First-principles data

Formula; Symmetry; Case; Method; Remark; Result
rhombohedral Pd3Hf; R-3m; (0001) facet, 11.5 Å slab; PBEsol; -; work function φ 5.01 eV
cubic Ca4H3F5; P-43m; -; TM; -; V/N 13.4 Å³ per atom
Na3CoO2; P42/mnm; (100) surface, 9.3 Å film; SevenNet-0 (machine-learned potential); -; specific surface energy 0.36 J m⁻²
triclinic PtTeSeS3; P-1; -; r2SCAN+rVV10; -; enthalpy of formation -0.18 eV per atom
tetragonal SnRu2Mg2; P4/mbm; (1 0 0) facet, 13.2 Å slab; SG4; doubtful: it includes the strain energy of another functional's geometry; specific surface energy 1.71 J m⁻²
trigonal Ga6Hf10C; P-31m; neutral V(Hf) center (site 3 of 3), supercell of 34 atoms; HSE06; -; electronic density of states near the Fermi level (within about 0.4 eV) 0.500 states/eV per atom
Hf2Co6B; P4/mmm; neutral B vacancy, 36-atom cell; r2SCAN; -; "mean radial shift ⟨Δr⟩ of the defect's first neighbours (negative if inward) -0.076 Å; maximum atomic displacement in the host lattice 0.086 Å"
hexagonal ordered Cs0.5Rb0.5LaO2; P-6m2; neutral Rb(Cs) center, 32-atom supercell, referenced to the pure elements; r2SCAN; -; E_form -0.05 eV